{"compound": "wurtzite zinc(II) oxide", "system": "defect pair of a substitutional lithium impurity at the zinc site and a substitutional lithium impurity at the zinc site (Li_Zn–Li_Zn), charge -1, spin 1/2, about C1 symmetry, nucleus: Zn with 4 O at 1.95 to 1.98 Å, 1.98 Å from the atom with the most spin", "method": "PBEsol on HSE06 geometries", "quadrupole coupling eQVzz/h of ⁶⁷Zn [MHz]": 8.10, "net spin on the atom (in its Voronoi cell) [electrons]": 0.016}
{"compound": "wurtzite gallium(III) nitride", "system": "defect pair of a substitutional magnesium impurity at the gallium site and a substitutional zinc impurity at the gallium site (Mg_Ga–Zn_Ga), charge 0, spin 1, about Cs symmetry, nucleus: Zn with 4 N at 1.97 to 2.08 Å, part of the defect, 2.08 Å from the atom with the most spin", "method": "HSE06", "remark": "probably depends on the cell's size", "quadrupole coupling eQVzz/h of ⁶⁷Zn [MHz]": 26.3, "field-gradient asymmetry η": 0.70, "net spin on the atom (in its Voronoi cell) [electrons]": 0.051, "net s spin on the atom (in its PAW sphere) [electrons]": -0.015, "net p spin on the atom (in its PAW sphere) [electrons]": 0.020, "net d spin on the atom (in its PAW sphere) [electrons]": 0.054}
{"compound": "β-gallium(III) oxide", "system": "defect pair of a substitutional magnesium impurity at the gallium site and a substitutional zinc impurity at the gallium site (Mg_Ga–Zn_Ga), charge 0, spin 1, on the Ga site with 4 O at a mean 1.84 Å and the Ga site with 6 O at a mean 2.00 Å, about C1 symmetry, nucleus: Zn with 4 O at 1.86 to 2.01 Å, part of the defect, 1.98 Å from the atom with the most spin", "method": "PBEsol on HSE06 geometries", "remark": "the ground state is unsure", "quadrupole coupling eQVzz/h of ⁶⁷Zn [MHz]": -22.9, "net spin on the atom (in its Voronoi cell) [electrons]": 0.030}